Simulation summary

At the G0W0@r2SCAN + r2SCAN relaxation energies level, B in an interstitial position in CuAu-I GaAlAs2 (ordered phase of the alloy) (remark: a lower state may be missing; not converged with the cell's size; not checked against measurements) shows a (+/-) charge transition level above the VBM of 1.32 eV.

At the HSE06 level, antisite Ga on the N sublattice in wurtzite gallium nitride (charge-state-specific ground-state geometry) (remark: not checked against measurements) shows a (0/-) charge transition level above the VBM of 2.70 eV, a ∂(ε(0/-1) − E_VBM)/∂P of 9 meV/GPa and a shift per unit pressure of the (0/-1) trap depth measured from the conduction band edge, E_C − E_T of 30 meV/GPa.

According to rev-vdW-DF2, Fe on Mo's site in free-standing monolayer 2H-MoS2 (remark: such values missed their lab check) has a (2+/+) charge transition level above the VBM of -0.45 eV, a (2+/+) charge transition level below the CBM of 2.18 eV, a (+2/+1) charge transition level relative to the vacuum level of -6.61 eV, a (+/0) charge transition level above the VBM of 0.46 eV, a (+/0) charge transition level below the CBM of 1.26 eV and a (+1/0) charge transition level relative to the vacuum level of -5.70 eV.

At the HSE06 level, vanadium (V, which isn't a vacancy) on Ga's site in InGaZnO4 (P2/m) (with its cations ordered, in its lowest form at each charge) (remark: not checked against measurements) shows a (2+/+) charge transition level above the VBM of 1.54 eV, a ∂(ε(+2/+1) − E_VBM)/∂P of -22 meV/GPa and a shift per unit pressure of the (+2/+1) trap depth measured from the conduction band edge, E_C − E_T of 45 meV/GPa.